Formula  Case  Theory  Remark  Energy of the vertical 0 → -1 charge transition level measured from the valence band edge of amorphous InGaZnO₄ [eV]  Reorganisation energy released in charge state -1 after vertical charge transition from 0 [eV]  ΔQ between the relaxed geometries of charge states 0 and -1 [amu^½ Å]
In_Si defect near the interface between amorphous SiO₂ and the amorphous InGaZnO₄ beneath it  d = 1.4 Å from interface 1 into a-SiO₂, local coordination 4 × O  HSE06  one site in one model; this method missed its lab check; includes rebonding  2.68  2.00  10.6